First-principles data

- Y2Ni4AgGe3 (P-4m2): DFT-r2SCAN 400–700 nm absorption cross section per volume of a sphere in water in the small-particle limit 23 μm²/μm³, 700–1350 nm absorption cross section per volume of a sphere in water in the small-particle limit 6.9 μm²/μm³